DFT results

Cu-decorated (11$\bar{2}$3)[1$\bar{1}$00] symmetric tilt grain boundary in hcp Ru, substituted for Ru, areal solute concentration 1.21 atoms/nm² / DFT-r2SCAN / shortest Cu-Ru contact 2.63 angstrom / Q$_{Bader}$ of solute Cu 0.10 e / solute-induced expansion normal to the boundary (relative to the clean boundary) -0.01 angstrom